DFT results

Crystal, Space group, System, Functional, Remark, Result
Si11C, P3m1, "As substituting for Si (site 4 of 11), 2.27% As", GFN1-xTB (tight binding), -, average DOS within approximately ±0.4 eV of the Fermi level 0.237 states/eV per atom
ordered Hf0.75Ti0.25SSe, -, "niobium replacing hafnium (Nb_Hf) (site 2 of 3) in a sheet, 1/9 substitution", DFT (LDA), doubtful, cell spin magnetic moment 0.493 μ_B; largest atomic spin magnetic moment 0.167 μ_B
ordered PuAs0.5P0.5, P4/mmm, -, DFT (r2SCAN), -, average DOS within approximately ±0.4 eV of the Fermi level 1.451 states/eV per atom; spin polarization near the Fermi level 97.82 %; highest Γ-point phonon frequency of the simulation cell 219.7 cm^-1; largest atomic spin magnetic moment 4.755 μ_B; ΔE_mix vs. Fm-3m PuAs and Fm-3m PuP 7.901 meV per atom
Mo12Ir2PtAl, Pmm2, "neutral iridium on the molybdenum site (Ir_Mo) (next to 4 Ir and 10 Mo), 32-atom supercell", DFT (r2SCAN), -, average outward breathing displacement of the defect's nearest neighbours -0.020 Å; greatest distance moved by any host atom 0.121 Å